LDA gives the (110) surface of Ti2CrCo in P4/mmm (8.4 Å film) (remark: doubtful: it includes the strain energy of another functional's geometry) a surface formation energy of 2.8 J/m².

r2SCAN gives the (010) surface of In2PAs in Pmc21 (14.6 Å film) a surface formation energy of 0.5 J/m².

r2SCAN predicts that the (100) surface plane of tetragonal MnPdNiGa in I-4m2 (3.8 Å film) has a surface formation energy of 1.5 J/m².

r2SCAN+SOC gives the (110) surface plane of tetragonal TiNb in I4/mmm (11.4 Å film) a surface formation energy of 2.0 J/m².

rev-vdW-DF2 gives the (010) surface plane of orthorhombic IrPTe in Pca2<sub>1</sub> (18.2 Å film) (remark: doubtful: it includes the strain energy of another functional's geometry) a surface formation energy of 1.0 J/m².

HSE06 predicts that the (11-20) surface plane of rhombohedral YScAsTe in R3m (8.0 Å film) (remark: doubtful: it includes the strain energy of another functional's geometry) has a surface formation energy of 1.0 J/m².

PET-MAD-S 1.6+D3(BJ) (machine-learned potential) gives the (11-20) surface plane of rhombohedral SrTiF<sub>6</sub> in R-3m (7.2 Å film) a surface formation energy of 0.3 J/m².

PBEsol gives the (010) surface plane of monoclinic La<sub>6</sub>CO<sub>5</sub> in C2/m (16.4 Å film) a surface formation energy of 1.1 J/m².

BLYP predicts that the (110) surface plane of tetragonal CaLa<sub>4</sub>Ag<sub>5</sub> in P4/mmm (5.2 Å film) (remark: doubtful: it includes the strain energy of another functional's geometry) has a surface formation energy of 0.7 J/m².

PET-OMAD-S (machine-learned potential) predicts that the (100) surface plane of tetragonal LuPb<sub>2</sub> in I4/mmm (9.6 Å film) has a surface formation energy of 0.7 J/m².

optPBE-vdW predicts that the (010) surface plane of monoclinic AgCuAl in P2<sub>1</sub>/m (4.4 Å film) (remark: doubtful: it includes the strain energy of another functional's geometry) has a surface formation energy of 0.9 J/m².

PET-OMat-S (machine-learned potential) predicts that the (110) surface plane of NbO-type WN (12.5 Å film) has a surface formation energy of 2.9 J/m².

r2SCAN predicts that the (100) surface of SrZnSb2 in I4/mmm (4.4 Å film) has a surface formation energy of 0.5 J/m².

r2SCAN gives the (100) surface plane of tetragonal VPt<sub>7</sub> in I4/mmm (3.9 Å film) a surface formation energy of 2.2 J/m².

HSE06 gives the (10-10) surface of Hf3C2N in P-3m1 (11.2 Å film) (remark: doubtful: it includes the strain energy of another functional's geometry) a surface formation energy of 4.2 J/m².

r2SCAN+D3(BJ) gives the (110) surface plane of monoclinic AuO in P2<sub>1</sub>/c (10.9 Å film) a surface formation energy of 1.4 J/m².